When the (010) surface of Mo3Al (Immm) (6.6 Å film) is calculated with revPBE, the DOS near EF (about ±0.2 eV) is 0.903 states/eV per atom. When the (001) surface of Au (I4/mmm) (7.2 Å film) is calculated with PBE (remark: doubtful), the DOS near EF (about ±0.2 eV) is 0.314 states/eV per atom.